PBE0@PBE run on Cs2PtC2 (space group P-3m1), (11-20) surface, 8.6 Å film finished: conduction band minimum below the vacuum level = 1.1 eV
DFT-PBE run on TiSnS4(110) surface (space group Imma), d_slab = 5.1 Å finished: conduction band minimum below the vacuum level = 5.2 eV